MgMnBi2S4Br2 in C2/m; r²SCAN (remark: not the ground state); a-axis length 12.73 angstrom; lattice constant b 3.928 angstrom; length of lattice vector c 9.583 angstrom